Computed values

| Crystal | Space group | Case | Functional | Result |
|---|---|---|---|---|
| Cu2FeVO4 | P21/m, #11 | - | DFT (r2SCAN) | largest local moment 3.82 Bohr magnetons; magnetic polarization J 0.00 T; lowest energy among non-FM spin configurations, referenced to FM -44 meV per magnetic atom |
| Gd2CuZn | Fm-3m | - | DFT (PBE) | calculated band-gap energy 0.00 eV |
| RbPbBr3 | P-1, #2 | - | r2SCAN+rVV10 | volume 37.3 Å^3/atom |
| Sc3TiCo2 | Fd-3m, #227 | - | DFT (r2SCAN) | calculated band-gap energy 0.00 eV |
| TlBiF6 | P-6, #174 | - | DFT (r2SCAN) | E_form -2.29 eV atom⁻¹ |
| Rb4BiSnI3 | R3m, #160 | - | r2SCAN+rVV10 | volume 44.7 Å^3/atom |
| LiMnRuCl6 | P312 | double counting: following, kelvin: 600 | PBEsol+DMFT at 600 K, paramagnetic | DMFT band gap in the paramagnetic phase 0.7 eV; largest PM-state long-lived site magnetic moment along one axis calculated with DMFT 4.8 Bohr magnetons; largest equal-time local moment along one axis in DMFT 4.85 Bohr magnetons |
| SrEuOs4P4 | P4/mmm | - | DFT (r2SCAN) | volume 18.2 Å^3/atom |